DFT results

| compound | space group | theory | result |
|---|---|---|---|
| tetragonal Na₂MgGeS₄ | I-4, tetragonal | r²SCAN shifted to the HSE06 gap | refractive index at 589 nm (across c) 2.10; refractive index at 589 nm (along c) 2.06 |
| orthorhombic MnCr₂TaO₈ | Cmmm, orthorhombic | r²SCAN+U shifted to the HSE06 gap | refractive index at 589 nm (along a) 2.82; refractive index at 589 nm (along b) 2.43; refractive index at 589 nm (along c) 1.71 |
| triclinic C₁₁H₁₁N₃S₂ | P-1, triclinic | r²SCAN+rVV10 shifted to the HSE06 gap | refractive index at 589 nm (at 54° from c) 1.70; refractive index at 589 nm (at 29° from a) 2.03; refractive index at 589 nm (at 35° from b) 2.15 |
| AuSbF6 | P-1 | r²SCAN shifted to the HSE06 gap | refractive index at 589 nm (at 47° from a) 1.56; refractive index at 589 nm (at 27° from b) 1.57; refractive index at 589 nm (at 29° from c) 1.62 |